Computed values

Within DFT-r2SCAN, Pb3CrS5 in P63/mcm is found to have a V/N of 21.9 Å³ per atom.

BeCdSi$_2$P$_4$ in I-42m, #121 was studied in DFT-r2SCAN, where its shear modulus G equals 56 GPa and its modulus of elasticity equals 140 GPa.

The (0001) surface plane of chromium dinitride (CrN$_2$) in P6$_3$/mmc, #194 (NM calculation) was studied in DFT-r2SCAN (remark: may be polar), where its surface energy equals 2.91 J/m2.

When MgSiO3 (enstatite (orthorhombic), Pbca) is measured, the formation enthalpy is -1545.6 kJ/mol (298.15 K). HT-clinoenstatite magnesium metasilicate was studied in the RPA on formation and cohesion (on r2SCAN's orbitals), where its cohesive energy E$_{coh}$ from ACFDT-RPA equals 5.77 eV per atom and its RPA-calculated E$_{form}$ equals -3.13 eV per atom.

La3Sb2S in P-3m1 was studied in DFT-r2SCAN, where its density equals 6.01 g cm⁻³, its decomposition energy (negative if stable) equals 32 meV per atom, its cohesive energy equals 5.11 eV per atom and its N(E$_F$) equals 0.36 per eV per atom.

Within DFT-r2SCAN, Ag$_2$SiSe$_3$ in P2$_1$/c, #14 is found to have a shear modulus G of 14 GPa and a modulus of elasticity of 37 GPa.

Within G0W0 with spin-orbit coupling, hexagonal antiperovskite Ba$_3$SbN is found to have a calculated bandgap energy of 1.41 eV.

Within DFT-r2SCAN, Zn$_2$VO$_4$(121) surface in Imma, #74 is found to have a surface energy of 1.09 J/m2.

Within r2SCAN+U, CaMn2O4 in Pbcm is found to have an E$_f$ of -2.47 eV per atom.

Ti$_{15}$VO$_{24}$ in P1, #1 was studied in r2SCANh, where its V/N equals 10.5 Å³ per atom.

Sr$_{10}$MnRu$_4$O$_{20}$ in I4/mmm, #139 was studied in DFT-r2SCAN, where its E$_f$ equals -2.44 eV per atom.

Within r2SCAN+rVV10, CaIn in I4/mmm, #139 is found to have an E$_f$ of -0.59 eV per atom.

Within r2SCAN+rVV10, LaGaTe$_2$ in R-3m, #166 is found to have a density of 5.68 g cm⁻³, a decomposition energy (negative if stable) of 156 meV per atom and a cohesive energy of 4.19 eV per atom.

Within DFT-r2SCAN, MnHf8Te6 in Pmmn is found to have a density of 9.86 g cm⁻³, a decomposition energy (negative if stable) of 12 meV per atom, a cohesive energy of 5.20 eV per atom and a N(E$_F$) of 0.49 per eV per atom.

Rb$_3$DyO$_3$ in C2/m, #12 was studied in r2SCAN+rVV10 (remark: 4f moments left out), where its net spin moment equals 0.00 μ_B/atom.

The (130) surface of Sr2CdAs2 in Cmc21 was studied in r2SCAN+rVV10, where its surface energy equals 0.78 J/m2.